Computed values

h-BN (P63/mmc), C on B's site next to interstitial H, at the measured lattice, charge +1, spin 1/2, about C3v symmetry by DD-PBE0 on HSE06 geometries (remark: this charge is never the stable one) -> net spin on all the B atoms 0.01 electrons, net spin on all the C atoms 0.05 electrons, net spin on all the H atoms 0.18 electrons, net spin on all the N atoms 0.77 electrons